r²SCAN ΔSCF on r²SCAN+rVV10 geometries run on clean (0001)-oriented α-Al2O3 surface, surface Al atom (bonded to 3 O, and to C of the adsorbate; 0.2 Å above the adsorbate-free surface's top heavy atom) beside intact adsorbed GaEt3, adsorbed at a surface density of 0.73 × 10¹⁴ per cm² (remark: its lab check passed, but had no case like this; its calibration, in a metal, may not carry over; at best metastable, as a reacted form is lower) finished: EB(Al 2p3/2) (adsorbate-free surface E_vac = 0, calibrated to one experimental line) = 79.02 eV